{"formula": "tetragonal MnMgN2", "sg": "I-4, no. 82", "xc": "DFT-r2SCAN", "E_form [eV/atom]": -0.6}
{"formula": "rhombohedral NbHfMgLiO6", "sg": "R3, no. 146", "xc": "DFT-r2SCAN", "shear modulus [GPa]": 88, "Young's modulus E [GPa]": 220}
{"formula": "hexagonal Tc4HfC5", "sg": "P6_3/mmc, no. 194", "xc": "DFT-r2SCAN", "bulk modulus [GPa]": 340}
{"formula": "hexagonal ScHSe", "sg": "P-6m2, no. 187", "xc": "diffusion Monte Carlo on cohesion (with LDA's fixed nodes)", "cohesive energy E_coh from diffusion quantum Monte Carlo [eV/atom]": 4.34}
{"formula": "monoclinic Fe3MnY4O12", "sg": "P2_1/c, no. 14", "xc": "a test of r²SCAN's magnetic order (no splitting calculated)", "remark": "not an altermagnet", "HSE06 mean altermagnetic band splitting [eV]": 0.000}
{"formula": "CaCoH3", "sg": "Pm-3m", "case": "(111) surface", "xc": "DFT-r2SCAN", "γ_surf [J/m²]": 1.5}
{"formula": "Nb2SeO6", "sg": "P2", "xc": "r²SCAN+rVV10", "mean atomic volume [Å^3/atom]": 14}
{"formula": "orthorhombic Rh2Nb2B3", "sg": "Cmc2_1, no. 36", "xc": "DFT-r2SCAN", "E_form [eV/atom]": -0.6}
{"formula": "RuGdO3 perovskite", "xc": "DFT-r2SCAN", "shear modulus [GPa]": 75, "Young's modulus E [GPa]": 199}
{"formula": "cubic InPd", "sg": "Pm-3m, no. 221", "xc": "DFT (LDA)", "shear modulus [GPa]": 36, "Young's modulus E [GPa]": 100}
{"formula": "cubic Al8Co2Fe3", "sg": "I-43m, no. 217", "xc": "DFT-r2SCAN", "theoretical density [g cm⁻³]": 4.95, "decomposition energy ΔE_d (compound minus competing phases) [meV atom⁻¹]": 110, "cohesive energy E_c [eV/atom]": 4.24, "density of states at the Fermi energy [per eV per atom]": 0.46}
{"formula": "rhombohedral In2ZnGeN4", "sg": "R3m, no. 160", "xc": "DFT-r2SCAN", "net magnetization [μB per atom]": 0.0}